According to the study of a defect (r2SCAN+rVV10, against HSE06's band edges, with one trapped carrier's self-interaction removed), As_Te in MgBe2Te2Se in P3m1 has a defect formation energy at mid-gap under the most favorable growth conditions of -0.04 eV.

According to the study of a defect (r2SCAN, against HSE06's band edges), interstitial H in Li4Be4Sb3As in I-42m has a defect formation energy at mid-gap under the most favorable growth conditions of 0.82 eV.

At the the study of a defect (r2SCAN+rVV10, against HSE06's band edges) level, H_i in GaAl3Sb2As2 in P-4m2 shows a defect formation energy at mid-gap under the most favorable growth conditions of 1.46 eV.

At the the study of a defect (r2SCAN, against HSE06's band edges) level, Li_i in Lu2O2S in P-3m1 shows a defect formation energy at mid-gap under the most favorable growth conditions of 0.46 eV and a formation energy of interstitial Li at mid-gap, referenced to elemental Li of 0.40 eV.

According to the study of a defect (r2SCAN+rVV10, against HSE06's band edges), H_i in InAl2Sb3 in P3m1 has a defect formation energy at mid-gap under the most favorable growth conditions of 1.37 eV.

At the the study of a defect (r2SCAN+rVV10, against HSE06's band edges) level, H_i in MgBe3Te4 in I-42m shows a defect formation energy at mid-gap under the most favorable growth conditions of 1.59 eV.

At the the study of a defect (r2SCAN+rVV10, against HSE06's band edges) level, interstitial H in Ca5Al2As6 in Pbam shows a defect formation energy at mid-gap under the most favorable growth conditions of 1.26 eV.

At the the study of a defect (r2SCAN, against HSE06's band edges, with one trapped carrier's self-interaction removed) level, N_O in Ba2Sr2CdSc2HfO8Te2 in I-4m2 shows a defect formation energy at mid-gap under the most favorable growth conditions of 1.98 eV.

At the the study of a defect (r2SCAN, against HSE06's band edges, with one trapped carrier's self-interaction removed) level, I vacancy in RbK2Tl2In2I7 in I4/mmm shows a defect formation energy at mid-gap under the most favorable growth conditions of 1.24 eV.

At the the study of a defect (r2SCAN, against HSE06's band edges) level, P_S in Cu3TaTeSeS2 in Cm shows a defect formation energy at mid-gap under the most favorable growth conditions of 0.69 eV.

At the the study of a defect (r2SCAN+rVV10, against HSE06's band edges) level, B_C in C8H in P-3m1 shows a defect formation energy at mid-gap under the most favorable growth conditions of -0.09 eV.

At the the study of a defect (r2SCAN, against HSE06's band edges) level, Cl_i in YNbO4 in P2/c shows a defect formation energy at mid-gap under the most favorable growth conditions of 5.46 eV and a formation energy of interstitial Cl at mid-gap, referenced to elemental Cl of 4.26 eV.